DFT results

amorphous SiO2, one Xe atom, at one cell's bottleneck, in a ring of 8 Si and 8 O atoms, centred 2.06 Å from the nearest atom of the undisturbed glass, closest contact Xe to O 2.79 Å / r²SCAN on r²SCAN+rVV10 geometries (remark: not checked against measurements; a learned potential made the glass) / barrier to permeation (highest point of the easiest path through the glass, relative to the free gas): 2.82 eV / barrier to diffusion (highest point of the easiest path through the glass, relative to the lowest site): 2.76 eV